DFT results

formula & space group & theory & electronic density of states near the Fermi level (within about 0.2 eV) [states/eV per atom] \\
\hline
Hf3 Nb1 Rh2 & P4/mmm & HSE & 0.621 \\